Calculated properties

formula  symmetry  case  method  remark  result  measured
lanthanum lutetium oxide (LaLuO3)  P3m1, trigonal  (11-20) surface plane, 7.5 Å thin film  HSE06@PBE  -  IP 5.48 eV  -
In4AlP3As2  R3m  (11-20) surface, 6.2 Å film  DFT-PBE  -  IP 5.12 eV  -
MgGeNSb  P3m1, trigonal  neutral nitrogen interstitial, supercell of 36 atoms  DFT-PBEsol  -  max. displacement of host atoms 0.571 Å  -
TiTaAl4  Amm2  neutral Al vacancy (site 2 of 4), 36-atom cell, from the pure elements  SevenNet-l3i5 (machine-learned potential)  -  ΔE_f 1.92 eV  -
(111) L12 Zn3Ti surface  Pm-3m, cubic  8.9 Å thin film  DFT (LDA)  -  work function 4.36 eV  -
ordered Ba0.5Sr0.5Hf0.5Ti0.5O3  I-4, tetragonal  -  DFT-PBE  -  formation energy per atom -3.24 eV/atom  -
ReWS4  Cm, monoclinic  -  optB88-vdW  -  formation energy per atom -0.76 eV/atom  -
R8 germanium  -  neutral germanium vacancy (site 2 of 2), supercell size: 32 atoms, reference: pure elements  CHGNet 0.3.0 (machine-learned potential)  -  ΔE_f 0.23 eV  -
(110) rock-salt lanthanum arsenide surface  -  19.7 Å thin film  DFT-PBE  -  D(E) averaged from about 0.2 eV below to about 0.2 eV above E_F 0.219 states/eV per atom  -
(11-20) CoRh surface  P-6m2, hexagonal  8.0 Å thin film  DFT-PBE  -  work function 4.42 eV  -
(11-20) SnPbSSe surface  P3m1, trigonal  6.2 Å thin film  DFT-r2SCAN  -  IP 4.94 eV  -
(0001) magnesium metasilicate ilmenite surface  -  18.3 Å thin film  PBE+D3(BJ)  -  theoretical band gap 4.47 eV  bulk MgSiO3 (enstatite, Pbca): band gap 8.8 eV (300 K, normal-incidence specular reflectance)
ordered Cd0.25Mg0.75Te  Pm, monoclinic  -  DFT (LDA)  -  hole conductivity effective mass (directional harmonic mean) 0.372 m0  -
NaCl-type lithium bromide  -  tellurium incorporated on the bromine sublattice, on 1 of 16 sublattice sites  DFT-PBE  -  total spin moment per cell 1 Bohr magnetons; maximum spin magnetic moment on a single atom 0.299 Bohr magnetons  -
SnTiSe4  P2/m, monoclinic  -  optB88-vdW  doubtful: it includes the strain energy of another functional's geometry  formation energy per atom -0.69 eV/atom  -
CdSiN2  R3m  (11-20) surface, 6.3 Å film  DFT-PBE  -  IP 5.23 eV  -
CaAsP2  C2/m, monoclinic  -  DFT-PBEsol  -  formation energy per atom -0.61 eV/atom  -
silicon (Si)  Ia-3, cubic  (110) surface plane, 7.0 Å layer with hydrogen surface passivation  DFT-HSE06  -  IP 5.10 eV  -
C15 V2Zr  -  neutral zirconium antisite on the vanadium site, 24-atom simulation cell, Zr-rich chemical potentials  LAK  doubtful: it includes the strain energy of another functional's geometry  ΔE_f 1.28 eV  -
(11-20) HfSiC2 surface  P3m1, trigonal  8.3 Å thin film  DFT-PBEsol  -  electron affinity 2.65 eV  -
(110) rock-salt tin selenide surface  Fm-3m, cubic  4.2 Å thin film  DFT-PBE  doubtful: it includes the strain energy of another functional's geometry  specific surface energy 0.11 J m⁻²  -
NiCu  P4/nmm  (110) surface, 5.3 Å film  MEAM (force field)  -  specific surface energy 1.61 J m⁻²  -
SnZrSe4  P2/m, monoclinic  -  PBE+D3(BJ)  -  lattice parameter along the a axis 5.972 Å; b 3.773 Å; lattice parameter c 6.708 Å; crystal density 5.781 g cm⁻³; mean NN distance 2.698 Å; β (conventional cell) 92.19 °  -
ordered LuTa0.5Nb0.5O4  P2, monoclinic  neutral lutetium monovacancy (site 2 of 2), supercell of 24 atoms  DFT-r2SCAN  -  average nearest-neighbor outward relaxation at the defect site 0.156 Å; max. displacement of host atoms 0.299 Å  -
SrCa3Pb12  Im-3m  -  DFT-PBE  -  lattice parameter along the a axis 9.966 Å  -
CdI2-type magnesium chloride  -  2D form, 1L  DFT (LDA)  -  effective mass of electrons 0.38 m0  -
(11-20) Ca3S2Se surface  P-6m2, hexagonal  4.0 Å thin film  DFT-r2SCAN  -  specific surface energy 0.70 J m⁻²  -
zinc-blende SiGe  F-43m  (110) surface, 15.7 Å film, hydrogen-capped  LAK  -  theoretical minimum direct energy gap 1.474 eV  -
(10-10) 1T-platinum ditelluride surface  -  7.0 Å thin film  DFT-PBEsol  -  specific surface energy 0.54 J m⁻²  -
BaSrAl4Ga4  C2/m  -  DFT-PBE  doubtful  enthalpy of mixing ΔH_mix from the C2/m end members BaSrGa8 and BaSrAl8 -25.77 meV atom⁻¹  -
BiSb3Te6  -  sheet  HSE06@PBE  -  IP 4.99 eV  -
(101) ordered Ba0.5Sr0.5Cl2 surface  P4/mmm, tetragonal  8.2 Å thin film  PET-OMat-S (machine-learned potential)  -  specific surface energy 0.16 J m⁻²  -